DFT results

At the r2SCAN level, a MgTiAu4(010) slab [Cmmm] (film thickness 12.9 Å) (remark: doubtful) shows a film thickness t from the outermost nuclear positions of 11.56 angstrom.
According to HSE06, a Ba2MgH6(111) slab [Fm-3m] (film thickness 9.2 Å) has a film thickness t from the outermost nuclear positions of 6.725 angstrom and a minimum nearest-neighbour distance of 1.912 angstrom.
According to HSE06, a CaHOF(100) slab [Pmn21] (film thickness 10.6 Å) has a film thickness t from the outermost nuclear positions of 9.344 angstrom and a minimum nearest-neighbour distance of 0.964 angstrom.
According to r2SCAN, a LaYAgAl(110) slab [F-43m] (film thickness 7.8 Å) (remark: doubtful: the cell's symmetry or starting geometry may have kept it from a lower structure) has a film thickness t from the outermost nuclear positions of 5.496 angstrom.